gaseous Sc(NMe2)3, name: tris(dimethylamido)scandium by ωB97M-V//ωB97X-D3(BJ) => positive-ion energy change on relaxing from the neutral's geometry -0.51 eV
Al(CH3CH(CH2)CH3)2Cl adsorbed on Al/Cu-terminated θ-CuAl2(101) by r2SCAN+rVV10//rev-vdW-DF2 (remark: the same calculation in rev-vdW-DF2 missed its lab check on binding energies) => adsorption Gibbs free energy ΔG_ads(T, p) at T = 200 °C and p = 10 Pa, harmonic approximation -0.33 eV, adsorption Gibbs free energy ΔG_ads(T, p) at T = 300 °C and p = 10 Pa, harmonic approximation -0.04 eV, adsorption Gibbs free energy ΔG_ads(T, p) at T = 400 °C and p = 10 Pa, harmonic approximation 0.24 eV
Mg_i in amorphous La2Si2O7, cell average, taking the minimum-energy configuration from each cell by r2SCAN+rVV10 on r2SCAN geometries (remark: not checked against measurements; a learned potential made the glass; a charge between them is left out, as it didn't stay on the guest) => (+2/0) CTL above the VBM 3.87 eV
amorphous MgAl2O4, one Ne atom, at one cell's bottleneck, in a ring of 2 Al, 2 Mg and 4 O atoms, centred 1.86 Å from the nearest atom of the undisturbed glass, closest contact Ne to Al 2.13 Å by r2SCAN+rVV10 (remark: a learned potential made the glass) => hop length d over the migration barrier 3.9 Å, maximum host-atom displacement between the endpoints of the migration step 0.2 Å, saddle-point energy of that single hop relative to its higher-energy endpoint (lower-precision settings) 0.86 eV, migration energy Em for that individual jump from its deeper side, computed with coarser settings 2.25 eV
amorphous HfO2 with 6.7 OH groups/nm², C atom (in a molecule with no bond to the surface; bonded to 2 H and 2 C; one of 2 alike) of intact adsorbed Ru(EtCp)2, surface coverage 0.84 nm⁻² by r2SCAN+rVV10 (remark: one small patch, and a learned potential made the glass) => d_C-H 1.09 Å, smallest bonded C–C distance 1.49 Å, longest C-C bond distance 1.53 Å, height relative to the topmost heavy atom of the surface before adsorption 1.3 Å
a-InZnO (In:Zn = 1:5), O atom (bonded to 1 In and 3 Zn; 3.50 Å from the defect) at an O vacancy holding one H (charge +1; as H on metal; the missing O was bonded to 1 In and 3 Zn; nearest metals Zn at 2.1 Å, Zn at 2.2 Å, Zn at 2.4 Å, In at 2.4 Å and Zn at 3.1 Å) by r2SCAN (remark: not checked against measurements; a learned potential made the glass; without the cell's charged background, about 0.2 eV higher per unit of positive charge; with the core hole its sign may differ) => initial-state O 1s core-level shift (CLS) from the mean O binding energy in the defect-free film 0.70 eV, ΔEB(O 1s, initial state) with respect to the same site in the defect-free cell 0.24 eV
zircon-type ZrSiO4, aluminum at the silicon position (AlSi), M_tot = 2 μ_B at q = +1, M_tot = 1 μ_B at q = 0 by DD-r2SCAN + one-dimensional multiphonon theory with HSE06 coupling (remark: the same atoms are lower as another defect; the carrier changes its orbital on the way; from an extrapolated curve; such values missed their lab check badly, and real capture can be far faster) => direct NMP hole capture cross section, 300 K, charge state 0 1.1e-14 cm²
hydroxylated hexagonal La2O3(0001), with 10.0 OH per nm², F atom (in F5W; bonded to W; F-W 1.87 Å) of the adsorbed product of the step O-H* + WF6 → O-WF5* + HF, coverage 0.83 per nm² by r2SCAN+rVV10 (remark: one of several forms of this termination; the surface is metastable, as it has a lower form; the product may have lower forms) => height relative to the topmost heavy atom of the surface before adsorption 2.3 Å